Calculated properties

At the BEEF-vdW + harmonic transition-state theory on rescaled rev-vdW-DF2 geometries and vibrations level, outward diffusion of H at the Al-terminated γ-TiAl(110) surface (indices of the four-atom cell, 1.5 H atoms/nm², from its most stable site 2.15 to 5 Å deep to that up to 2.15 Å deep, no tunneling) (remark: not checked against measurements) shows a log₁₀(k/s⁻¹) at 200 °C of 6.4, a log₁₀(k/s⁻¹) at 300 °C of 7.6 and a log₁₀(k/s⁻¹) at 400 °C of 8.3.
At the r2SCAN+rVV10 + harmonic transition-state theory on rescaled rev-vdW-DF2 geometries and vibrations level, O out-diffusion at the Ti(0001) surface (1.9 O nm⁻², initial state: lowest-energy site 2.15–4.3 Å deep, final state: lowest-energy site ≤ 2.15 Å deep) (remark: the same calculation in rev-vdW-DF2 missed its lab check; magnetic, but relaxed without spin; a lower route may have been missed) shows a log₁₀(k/s⁻¹) at 200 °C of -11.5, a log₁₀(k/s⁻¹) at 300 °C of -7.2 and a log₁₀(k/s⁻¹) at 400 °C of -4.2.
At the r2SCAN+rVV10 + harmonic transition-state theory on rescaled rev-vdW-DF2 geometries and vibrations level, H diffusion into the Ru(10-10) surface (H adlayer of 10.1 atoms nm⁻² (7 per cell), least tightly bound atom moving from its most stable site on the surface into the most stable site in the top 2.15 Å, others staying on the surface, no tunneling) (remark: not checked against measurements) shows a log₁₀(k/s⁻¹) at 200 °C of 1.2, a log₁₀(k/s⁻¹) at 300 °C of 3.2 and a log₁₀(k/s⁻¹) at 400 °C of 4.7.
According to r2SCAN+rVV10 + harmonic transition-state theory on rescaled rev-vdW-DF2 geometries and vibrations, H diffusion into the Rh(100) surface (H adlayer of 10.4 atoms nm⁻² (6 per cell), least tightly bound atom moving from its most stable site on the surface into the most stable site in the top 2.15 Å, others staying on the surface, no tunneling) (remark: not checked against measurements; the saddle leads to a state with another adatom moved) has a log₁₀(k/s⁻¹) at 200 °C of 0.6, a log₁₀(k/s⁻¹) at 300 °C of 2.8 and a log₁₀(k/s⁻¹) at 400 °C of 4.3.
At the transition-state theory on r2SCAN+rVV10 level, the reaction Si-N + H2 → Si-H + H-N of one molecule with one Si-N bond in glassy Hf2Si2O5N2 (one bond of length 1.78 Å, chosen for low product energy, between the attacked Si (bound to 3 O and 1 N) and the departing N (bound to 3 Si, at 116° and 120° to the bond)) (remark: not checked against measurements; a learned potential made the glass; the search is unsure in glasses with a metal; no tunnelling or back reaction) shows a log₁₀ of the elementary-step rate constant in s⁻¹ once the molecule has reached the bond, at 400 °C of 3.7, a reaction rate per bond at 400 °C in equilibrium with a gas reservoir at 1 bar (log10 of the value in s⁻¹) of -5.3, a log₁₀ of the elementary-step rate constant in s⁻¹ once the molecule has reached the bond, at 900 °C of 7.2 and a reaction rate per bond at 900 °C in equilibrium with a gas reservoir at 1 bar (log10 of the value in s⁻¹) of -0.3.
According to RPBE + harmonic transition-state theory on rescaled rev-vdW-DF2 geometries and vibrations, inward N diffusion at stepped Mo(321) (weakest-bound of 3 N adatoms per supercell (5.4 atoms/nm²), from its preferred subsurface site in the top 2.15 Å to its preferred site 2.15 to 4.3 Å below the surface, others still adsorbed) (remark: not checked against measurements) has a log₁₀(k/s⁻¹) at 200 °C of -3.5, a log₁₀(k/s⁻¹) at 300 °C of -0.6 and a log₁₀(k/s⁻¹) at 400 °C of 1.4.
At the transition-state theory on r2SCAN+rVV10 level, the reaction Si-N + H2 → Si-H + H-N of one molecule with one Si-N bond in glassy Si4O5N2 (at one Si–N bond (1.8 Å) chosen for its low-lying transition state, where the attacked Si has 3 N and 1 O neighbors and the leaving N has 3 Si, at 88° and 129° to the bond) (remark: not checked against measurements; a learned potential made the glass; may be several orders of magnitude too high; no tunnelling or back reaction) shows a log₁₀ of the elementary-step rate constant in s⁻¹ once the molecule has reached the bond, at 25 °C of -16.1 and a reaction rate per bond at 25 °C in equilibrium with a gas reservoir at 1 bar (log10 of the value in s⁻¹) of -18.4.
At the r2SCAN+rVV10 + harmonic transition-state theory on rescaled rev-vdW-DF2 geometries and vibrations level, P diffusion into the Al/Ir-terminated IrAl(110) surface (2.0 P atoms/nm², from the most stable surface site to the most stable site 2.15–4.3 Å below the surface) (remark: not checked against measurements; a whole plane shifted sideways, so it may depend on the slab's size; a lower route may have been missed; rough, as the saddle is mainly a motion of other atoms; the saddle leads to a state with a displaced host atom) shows a log₁₀(k/s⁻¹) at 200 °C of -60.1, a log₁₀(k/s⁻¹) at 300 °C of -47.4 and a log₁₀(k/s⁻¹) at 400 °C of -38.5.
At the transition-state theory on r2SCAN+rVV10 level, the reaction Si-O + HBr → Si-Br + H-O of one molecule with one Si-O bond in a-SiOCN containing 11 at.% H (Si40O40N18C10H14 cell) (for one reaction site picked to give a low-energy product, where O joining 2 Si at 153° is displaced from Si bonded to 3 O and 1 C, breaking a 1.67 Å bond) (remark: not checked against measurements; the glass is a bond-switching model; may be several orders of magnitude too high; rough, as the saddle's unstable mode wasn't resolved; no tunnelling or back reaction) shows a log₁₀ of the elementary-step rate constant in s⁻¹ once the molecule has reached the bond, at 25 °C of -15.3 and a reaction rate per bond at 25 °C in equilibrium with a gas reservoir at 1 bar (log10 of the value in s⁻¹) of -15.3.
At the transition-state theory on r2SCAN+rVV10 level, the reaction Sn-O + NH3 → Sn-NH2 + H-O of one molecule with one Sn-O bond in glassy ZnSnO3 (for one 2.03 Å bond chosen as representative, with 6 O around the Sn under attack and 1 Zn plus 2 Sn around the leaving O, at 106° and 128° to the bond) (remark: not checked against measurements; a learned potential made the glass; other bonds change too; the search is unsure in glasses with a metal; includes the molecule's move from another atom, where it may react more easily; rough, as the saddle's unstable mode wasn't resolved; a higher saddle may lie on the way; no tunnelling or back reaction) shows a log₁₀ of the elementary-step rate constant in s⁻¹ once the molecule has reached the bond, at 400 °C of 4.1 and a log₁₀ of the elementary-step rate constant in s⁻¹ once the molecule has reached the bond, at 900 °C of 8.0.